At the ωB97X-D3(BJ) level, gaseous Ta(O)Me⁻ (doublet, anion of: methyloxotantalum) shows a Hirshfeld charge on the Ta atom of -0.15 e, a Hirshfeld charge on the O atom of -0.51 e, a Hirshfeld charge on the methyl ligand of -0.35 e, a Hirshfeld spin population on the Ta atom of 0.99, a Hirshfeld spin population on the O atom of -0.01 and a Hirshfeld spin population on the methyl ligand of 0.02. According to ωB97X-D3(BJ), gaseous TaCl4(dmp)⁺ (doublet, cation of: tetrachloro(3-dimethylaminopropyl)tantalum) (remark: the ion is at best metastable) has a Hirshfeld charge on the Ta atom of 0.62 e, a least positive Hirshfeld charge on one Cl atom of -0.07 e, a most positive Hirshfeld charge on one Cl atom of 0.00 e, a Hirshfeld charge on the 3-dimethylaminopropyl ligand of 0.56 e, a Hirshfeld spin population on the Ta atom of 0.14 and a lowest Hirshfeld spin population on one Cl atom of 0.01. At the ωB97X-D3(BJ) level, gaseous TaF3(OH) (name: trifluoro(hydroxo)tantalum) shows a Hirshfeld charge on the Ta atom of 0.84 e, a Hirshfeld charge on each F atom of -0.24 e, a Hirshfeld charge on the hydroxo ligand of -0.13 e, a Hirshfeld spin population on the Ta atom of 0.88, a Hirshfeld spin population on each F atom of 0.03 and a Hirshfeld spin population on the hydroxo ligand of 0.03. At the ωB97X-D3(BJ) level, gaseous TaH2F3 (name: trifluorodihydridotantalum) shows a Hirshfeld charge on the Ta atom of 0.84 e, a Hirshfeld charge on each H atom of -0.11 e, a least positive Hirshfeld charge on one F atom of -0.22 e and a most positive Hirshfeld charge on one F atom of -0.20 e. At the ωB97X-D3(BJ) level, gaseous TaCl4(OiPr) (name: tetrachloro(isopropoxo)tantalum) shows a Hirshfeld charge on the Ta atom of 0.67 e, a least positive Hirshfeld charge on one Cl atom of -0.20 e, a most positive Hirshfeld charge on one Cl atom of -0.15 e and a Hirshfeld charge on the isopropoxo ligand of 0.02 e. According to ωB97X-D3(BJ), gaseous TaCl3Br⁺ (singlet, cation of: bromotrichlorotantalum) has a Hirshfeld charge on the Ta atom of 0.71 e, a Hirshfeld charge on each Cl atom of 0.06 e and a Hirshfeld charge on the Br atom of 0.12 e. According to ωB97X-D3(BJ), gaseous TaCl5(py) (name: pentachloro(pyridine)tantalum) has a Hirshfeld charge on the Ta atom of 0.56 e, a least positive Hirshfeld charge on one Cl atom of -0.18 e, a most positive Hirshfeld charge on one Cl atom of -0.11 e and a Hirshfeld charge on the pyridine ligand of 0.26 e. According to ωB97X-D3(BJ), gaseous Ta(NtBu)F3 (name: (tert-butylimido)trifluorotantalum) has a Hirshfeld charge on the Ta atom of 0.91 e, a Hirshfeld charge on the tert-butylimido ligand of -0.21 e and a Hirshfeld charge on each F atom of -0.23 e. According to ωB97X-D3(BJ), gaseous TaCl4(NHtBu) (name: (tert-butylamido)tetrachlorotantalum) has a Hirshfeld charge on the Ta atom of 0.64 e, a least positive Hirshfeld charge on one Cl atom of -0.20 e, a most positive Hirshfeld charge on one Cl atom of -0.17 e and a Hirshfeld charge on the tert-butylamido ligand of 0.05 e. According to ωB97X-D3(BJ), gaseous Ta(NtBu)H3⁻ (doublet, anion of: (tert-butylimido)trihydridotantalum) has a Hirshfeld charge on the Ta atom of 0.19 e, a Hirshfeld charge on the tert-butylimido ligand of -0.49 e, a least positive Hirshfeld charge on one lone H on the central Ta of -0.24 e, a most positive Hirshfeld charge on one lone H on the central Ta of -0.23 e, a Hirshfeld spin population on the Ta atom of 0.91 and a Hirshfeld spin population on the tert-butylimido ligand of 0.00. According to ωB97X-D3(BJ), gaseous TaF(OH) (name: fluoro(hydroxo)tantalum) (remark: a ground state's spin is unsure) has a Hirshfeld charge on the Ta atom of 0.43 e, a Hirshfeld charge on the F atom of -0.27 e, a Hirshfeld charge on the hydroxo ligand of -0.16 e, a Hirshfeld spin population on the Ta atom of 2.97, a Hirshfeld spin population on the F atom of 0.01 and a Hirshfeld spin population on the hydroxo ligand of 0.02. According to ωB97X-D3(BJ), gaseous Ta(NtBu)Br2 (name: dibromo(tert-butylimido)tantalum) has a Hirshfeld charge on the Ta atom of 0.51 e, a Hirshfeld charge on the tert-butylimido ligand of -0.18 e, a Hirshfeld charge on each Br atom of -0.16 e, a Hirshfeld spin population on the Ta atom of 0.99, a Hirshfeld spin population on the tert-butylimido ligand of -0.01 and a Hirshfeld spin population on each Br atom of 0.01. At the ωB97X-D3(BJ) level, gaseous TaCl5(PMe3)⁻ (doublet, anion of: pentachloro(trimethylphosphine)tantalum) shows a Hirshfeld charge on the Ta atom of 0.34 e, a least positive Hirshfeld charge on one Cl atom of -0.33 e, a most positive Hirshfeld charge on one Cl atom of -0.23 e, a Hirshfeld charge on the trimethylphosphine ligand of 0.09 e, a Hirshfeld spin population on the Ta atom of 0.74 and a lowest Hirshfeld spin population on one Cl atom of 0.00. According to ωB97X-D3(BJ), gaseous TaO(NH2)3 (name: triamidooxotantalum) has a Hirshfeld charge on the Ta atom of 0.78 e, a Hirshfeld charge on the O atom of -0.42 e and a Hirshfeld charge on each amido ligand of -0.12 e. At the ωB97X-D3(BJ) level, gaseous TaH2⁻ (triplet, anion of: tantalum dihydride) (remark: a ground state's spin is unsure) shows a Hirshfeld charge on the Ta atom of -0.49 e, a Hirshfeld charge on each H atom of -0.26 e, a Hirshfeld spin population on the Ta atom of 1.94 and a Hirshfeld spin population on each H atom of 0.03. At the ωB97X-D3(BJ) level, gaseous TaHF⁻ (triplet, anion of: fluorohydridotantalum) shows a Hirshfeld charge on the Ta atom of -0.42 e, a Hirshfeld charge on the H atom of -0.26 e, a Hirshfeld charge on the F atom of -0.32 e, a Hirshfeld spin population on the Ta atom of 1.99, a Hirshfeld spin population on the H atom of 0.01 and a Hirshfeld spin population on the F atom of 0.01. At the ωB97X-D3(BJ) level, gaseous TaO2I⁺ (doublet, cation of: iododioxotantalum) shows a Hirshfeld charge on the Ta atom of 1.09 e, a least positive Hirshfeld charge on one O atom of -0.31 e, a most positive Hirshfeld charge on one O atom of -0.30 e, a Hirshfeld charge on the I atom of 0.51 e, a Hirshfeld spin population on the Ta atom of -0.03 and a lowest Hirshfeld spin population on one O atom of 0.00.